Computed values

1. TiAuIn2 (space group P4/mmm, No. 123): PBEsol+DMFT largest long-lived d-shell local moment in the paramagnetic state 0.254 μ_B, largest instantaneous d-shell magnetic moment 1.713 μ_B, quasiparticle mass enhancement factor m*/mb 1.234
2. Ca6ZrSe8 (space group Fm-3m, No. 225): r2SCAN CBM effective mass 0.68 mₑ
3. Zn5S4Se (space group Imm2, No. 44): RS-DDH computed minimum vertical band gap 3.164 eV
4. CoPb2 (space group I4/mcm, No. 140): r2SCAN D(E) averaged from about 0.2 eV below to about 0.2 eV above EF 0.721 states/eV per atom, VRH shear modulus G 31.82 GPa, polycrystalline Young's modulus (Hill) 84.77 GPa, C11 151.2 GPa, C12 48.36 GPa, C13 53.58 GPa
5. IrCoSi2 (space group Pmn21, No. 31): PBEsol θD from the mean sound velocity 456.9 K
6. In2AlGaN3As (space group Cm, No. 8): LDA V/N 15 Å³ per atom
7. MoMgZn2 (space group P4/mmm, No. 123): r²SCAN+SOC V/N 16 Å³ per atom
8. Cs2CdCl2Br2 (space group I4/mmm, No. 139): PBEsol static k value 8